Formula & System & Functional & Remark & Lower limit on log10 of the uptake rate on the bare Si surface normalized to that on Si$_3$N$_4$ at 600 °C & Upper limit on the base-10 logarithm of the ratio of precursor uptake rates on bare silicon versus Si$_3$N$_4$ at 600 °C \\
\hline
bare Si(100), with buckled dimers (p(2×2)) versus amorphous Si3N4 with 4.3 NH2 and 4.3 NH per nm² & initial uptake of methylsilane with no inhibitor, precursor at 10 Pa & transition-state theory on rev-vdW-DF2//r²SCAN+rVV10 (no better than guessing on published processes) & this method missed its lab check on sticking probabilities; first steps on ideal surfaces, not a film's selectivity; one patch of a glass that a learned potential made; the limits are for a further step that takes 1 s or no time; the slab has a lower form; this approach missed its lab check on selectivity; uptake on bare Si may be too low & 6.8 & 8.4 \\